First-principles data

At the MACE-MPA-0 (machine-learned potential) level, YFeIrSi2 [I-4m2] (-2% biaxial strain in the (001) plane) shows a cell volume per atom of 16 Å^3/atom.
According to PBEsol, Mg3HgS3Te [P3m1, #156] has a cell volume per atom of 26 Å^3/atom.
According to HSE06, La2C2N4ClF [Pm, #6] has a cell volume per atom of 15 Å^3/atom.
At the PBEsol level, ScHf3Ge4Sb4 [Pmm2, #25] shows a cell volume per atom of 20 Å^3/atom.
According to PET-OMAD-S (machine-learned potential), diindium selenide (In2Se) [C2/m, #12] (-1.2% (100) biaxial strain) has a cell volume per atom of 27 Å^3/atom.
According to LDA, Li5PTe [P4/mmm, #123] has a cell volume per atom of 16 Å^3/atom.
At the PET-OMat-S (machine-learned potential) level, AlRu5Mo4 [P4/mmm, #123] shows a cell volume per atom of 15 Å^3/atom.
At the PET-OMAD-S (machine-learned potential) level, Pd5Sn [Pmmn] shows a cell volume per atom of 15 Å^3/atom.